| formula | symmetry | system | theory | DOS near EF (about ±0.4 eV) [states/eV per atom] |
|---|---|---|---|---|
| rhombohedral AgCu₆ intermetallic | #148 | neutral copper-on-silver antisite, 28-atom cell | v2-sregTM | 0.302 |